Calculations on the decomposition of surface-bound COH to surface-bound CO and hydrogen adatom on Ru(0001) with harmonic transition-state theory on r2SCAN+rVV10//rev-vdW-DF2 (remark: the same calculation in rev-vdW-DF2 missed its lab check on barriers) yield a log10 of the forward rate constant in s⁻¹ (200 °C) of 3.5, a log10 of the forward rate constant in s⁻¹ (300 °C) of 5.1, a log10 of the forward rate constant in s⁻¹ (400 °C) of 6.2 and a log10 of the backward rate constant in s⁻¹ (300 °C, per site at unit coverages) of -3.2.
Calculations on the reaction Ir(acac)3* → Ir(CH3C(O)CHC(CH2)O)(acac)2* + H* on Si-terminated IrSi(011) (axes b < a < c) (acac: acetylacetonate) with harmonic transition-state theory on optB88-vdW//rev-vdW-DF2 (remark: the same calculation in rev-vdW-DF2 missed its lab check on barriers; the barrier may be too low, as DFT didn't follow the whole path) yield a log10 of the forward rate constant in s⁻¹ (200 °C) of -0.5, a log10 of the forward rate constant in s⁻¹ (300 °C) of 1.6, a log10 of the forward rate constant in s⁻¹ (400 °C) of 3.1, a log10 of the backward rate constant in s⁻¹ (300 °C, per site at unit coverages) of -9.1 and a log10 of the reaction probability per collision from the gas (300 °C) of -1.4.